DFT results

[r2SCAN+SOC] Nb4AlSiC2 (P-6m2), As substituting for Si, 1 in 4: ΔE_sub = -0.32 eV
[DFT (PBEsol)] LaRhSb2 (P4/nmm), (100) surface, 13.1 Å film: DOS within ~0.2 eV of EF = 0.658 states/eV per atom
[DFT (PBEsol)] MnGe (manganese monogermanide) (P6/mmm, No. 191), (10-10) surface plane, film thickness 7.2 Å: work function = 4.45 eV
[PET-OMat-S (machine-learned potential)] beta-Ge3N4 (P63/m), Ir substituting for Ge, 1 in 18: ΔE_sub = 4.31 eV
[HSE06 hybrid DFT] In5Se6 (indium selenide) (C2/m, No. 12): DOS within ~0.4 eV of EF = 0.190 states/eV per atom
[DFT (PBEsol)] Ti-Nb-Ni compound Ti3NbNi4 (I4mm, No. 107): bulk elastic modulus = 174 GPa
[HSE06 hybrid DFT] CsAgZrF6 (cesium silver zirconium fluoride) (P312, No. 149), F_i (q = 0) center, supercell size: 27 atoms: calculated widest DOS gap near the Fermi level EF = 3.343 eV, calculated energy separation between the highest filled and lowest empty states = 2.357 eV, net magnetic moment of the simulation cell (spin only) = 1 Bohr magnetons, highest spin magnetic moment among all atomic sites = 0.632 Bohr magnetons
[MACE-MPA-0 (machine-learned potential)] In3P2As (P-4m2, No. 115), Ga_In center (site 2 of 3), 1 out of 24: ΔE_sub = -0.20 eV
[N12-SX] SrCuSeF(100) (P4/nmm, No. 129), film thickness 4.0 Å (remark: doubtful: it includes the strain energy of another functional's geometry): surface energy σ = 0.51 J m⁻²
[r2SCAN meta-GGA] Rh-Pt-Cu compound RhPtCu2 (Cm, No. 8), Au_Pt center, 1 out of 9: DOS within ~0.4 eV of EF = 0.923 states/eV per atom
[DFT (PBEsol)] W-Co-Ni compound W2CoNi (C2/m, No. 12), (010) surface plane, film thickness 4.2 Å: avg. NN distance rNN = 2.434 angstrom, slab thickness between the outermost nuclei = 2.462 angstrom, minimum atomic pair distance r_min = 2.267 angstrom
[r2SCAN+D4] Cs5AgO2Te (P4/mmm, No. 123), Va_Ag (q = 0) center, vs. pure elements, 36 atoms/cell: defect formation energy = 1.97 eV
[PET-OMat-S (machine-learned potential)] 3R-copper indium oxide, Ir_Cu center, 1 out of 13: ΔE_sub = 2.92 eV
[r2SCAN meta-GGA] Cr-Ni-Sn compound CrNi6Sn (P4/mmm, No. 123), Nb_Cr center, 1 out of 4: lattice parameter a = 3.629 angstrom, lattice parameter c = 7.224 angstrom, doped-site bond distance d_avg, averaged over the 12 nearest neighbours = 2.543 angstrom, change in cell volume per atom = 1.329 %
[HSE06 hybrid DFT] MgPdGa (P-62m): DOS within ~0.2 eV of EF = 0.280 states/eV per atom
[DFT (PBEsol)] Hf4TaSb4 (hafnium tantalum antimonide) (I4/m, No. 87): DOS within ~0.4 eV of EF = 0.729 states/eV per atom, enthalpy of mixing ΔH_mix from the I4/m end members Hf5Sb4 and Ta5Sb4 = -37.95 meV/atom
[DFT-LDA] Ca-Pt-Au compound Ca2PtAu (Amm2, No. 38), (010) surface plane, film thickness 7.8 Å: work function = 3.25 eV
[PBEsol+DMFT] Mn2ZrGe2 (manganese zirconium germanide) (I4/mmm, No. 139): largest long-lived d-shell local moment in the paramagnetic state = 2.423 Bohr magnetons, largest instantaneous d-shell moment m_inst = 2.912 Bohr magnetons
[r2SCAN meta-GGA] YSc4InN6 (yttrium scandium indium nitride) (Pm, No. 6), Va_Sc (q = 0) center (site 4 of 4), supercell size: 24 atoms: mean radial shift ⟨Δr⟩ of the defect's first neighbours (negative if inward) = 0.132 angstrom, maximum change in position of a host atom = 0.145 angstrom
[optPBE-vdW] Al3PAs2 (C2): harmonic average of the effective mass of holes over crystal directions = 0.282 m_0
[MACE-MPA-0 (machine-learned potential)] Cd2Cu3Si (cadmium copper silicide) (P6_3/mmc, No. 194): formation energy = -0.01 eV per atom
[DFT (PBEsol)] SrCrMn2F8 (strontium chromium manganese fluoride) (Cmmm, No. 65), (010) surface plane, film thickness 11.1 Å (remark: not the ground state): highest spin magnetic moment among all atomic sites = 4.334 Bohr magnetons
[TASK] GaSiO3 (P-31m, No. 162): harmonic average of the effective mass of holes over crystal directions = 0.634 m_0
[r2SCAN+D3(BJ)-ATM] SnSSe (C2/m, No. 12): atomic volume = 25.0 A^3/atom